* gaseous CuCp(NCMe), name: (acetonitrile)(cyclopentadienyl)copper: ωB97M-V//ωB97X-D3(BJ) N 2p character of the excess-electron orbital in the rearranged anion 52 %, C 2p character of the excess-electron orbital in the rearranged anion 18 %, Cu 4s character of the excess-electron orbital in the rearranged anion 16 %, C 2s character of the excess-electron orbital in the rearranged anion 7 %, RMS radius of the excess-electron orbital in the rearranged anion 1.8 Å